Q: What does HSE06-D3(BJ)//r2SCAN+rVV10 give for the reaction O-H* + SiMe2(NMe2)2 → O-SiMe2(NMe2)* + HNMe2 (first ligand exchange) on hydroxylated HfO2 (monoclinic) (-111), 2.3 terminal + 2.3 bridging OH/nm^2 (1.31 nm² slab cell) (remark: not checked against measurements; other bonds change too)?
A: The reaction energy (from the separated reactants to the separated products) is -1.41 eV, the reaction energy (from the separated reactants to the adsorbed products, before desorption) is -1.84 eV and the desorption energy of the gaseous product is 0.43 eV.

Q: What does LAK on r2SCAN geometries give for an O atom (bonded to 4 In at 2.13 to 2.29 Å) in a-In-Ga-O (cation ratio In:Ga = 3:1) (undefected host, quenched structure no. 2) (remark: such values missed their lab check; a learned potential made the glass)?
A: The quadrupole coupling C_Q of ¹⁷O is -2.42 MHz.

Task: estimate the r2SCAN+rVV10//rev-vdW-DF2 result for the decomposition of adsorbed SiCl to Cl and Si adatoms over silicon-terminated IrSi(011) (lattice constants ordered b < a < c) (remark: the same calculation in rev-vdW-DF2 missed its lab check; the saddle is mainly another motion than the bond's breaking).
Answer: activation barrier from the adsorbed reactant 0.50 eV

Q: What does DD-RSH-CAM give for C on S's site in 3R-MoS2 [R3m] (on the 3a site with 3 Mo neighbours at a mean 2.40 Å)?
A: The emission width at 300 K (electron capture at charge 0) is 0.26 eV.

Task: estimate the ωB97X-D3(BJ) result for gaseous CrF3 (name: chromium trifluoride).
Answer: harmonic wavenumber (mode 1 of 6 in ascending order) 84 cm-1, harmonic wavenumber (mode 2 of 6 in ascending order) 178 cm-1, harmonic wavenumber (mode 3 of 6 in ascending order) 182 cm-1, harmonic wavenumber (mode 4 of 6 in ascending order) 691 cm-1, harmonic wavenumber (mode 5 of 6 in ascending order) 766 cm-1 and harmonic wavenumber (mode 6 of 6 in ascending order) 768 cm-1

Q: What does PBEsol give for t-Hf0.5Zr0.5O2 (space group P42/nmc) co-doped with 3.12% Y and 3.12% Ga on cation sites plus 1.56% compensating V_O per O site (unstressed, disorder represented by a single Hf15Zr15YGaO63 quasirandom cell) (remark: the same calculation in r2SCAN+rVV10 missed its lab check)?
A: The energy relative to the polar Pca21 phase is 13.2 meV per formula unit.

Q: What does harmonic transition-state theory on rev-vdW-DF2 give for the reaction CH2CCC* → CHCCC* + H* on Ru(0001) (remark: this method missed its lab check on barriers)?
A: The log10 of the forward rate constant in s⁻¹ (200 °C) is 8.1, the log10 of the forward rate constant in s⁻¹ (300 °C) is 9.0, the log10 of the forward rate constant in s⁻¹ (400 °C) is 9.7 and the log10 of the backward rate constant in s⁻¹ (300 °C, per site at unit coverages) is 6.6.

Q: What does ωB97M-V//PBE0-D3(BJ) give for the gas-phase reaction AlF → Al + F (remark: not checked against measurements)?
A: The bond dissociation enthalpy at 298 K is 680.3 kJ/mol, the Gibbs energy of reaction at 298 K and 1 bar is 648 kJ/mol, the Gibbs energy of reaction at 500 K and 1 bar is 626 kJ/mol and the Gibbs energy of reaction at 700 K and 1 bar is 603 kJ/mol.

Task: estimate the ωB97X-D3(BJ) result for the gas-phase reaction Si(CH3)2(N(CH3)2)2 + cyclo[OSiH2OSiH2] → Si(CH3)2(N(CH3)2)(OSiH2OSiH2N(CH3)2) (second reactant: a molecular model of a siloxane ring of two Si; surface modeled: silica).
Answer: Hirshfeld charge on the less positive Si at the reaction site in the product 0.41 e and Hirshfeld charge on the more positive Si at the reaction site in the product 0.47 e

Q: What does r2SCAN with semicore states give for an In atom (bonded to 5 O at 2.07 to 2.31 Å) in a-In-Zn-O (cation ratio In:Zn = 2:1) (undefected host, quenched structure no. 1) (remark: such values missed their lab check, which had only other elements; a learned potential made the glass)?
A: The quadrupole coupling C_Q of ¹¹⁵In is 423 MHz.

Task: estimate the RPBE//rev-vdW-DF2 result for cyclopentadiene adsorbed on Ir(111) (remark: the same calculation in rev-vdW-DF2 missed its lab check).
Answer: adsorption energy (negative if bound) -0.99 eV and formation energy (against CH4(g) and H2(g)) 5.51 eV

Task: estimate the detailed balance with unit sticking on rev-vdW-DF2 result for adsorbed SiCl3CH3 on the silicon-terminated (210) surface of HfSi (indexed with b < c < a) (remark: this method missed its lab check on binding energies).
Answer: log10 of the desorption rate constant in s⁻¹ (200 °C) 9.3, log10 of the desorption rate constant in s⁻¹ (300 °C) 10.5 and log10 of the desorption rate constant in s⁻¹ (400 °C) 11.2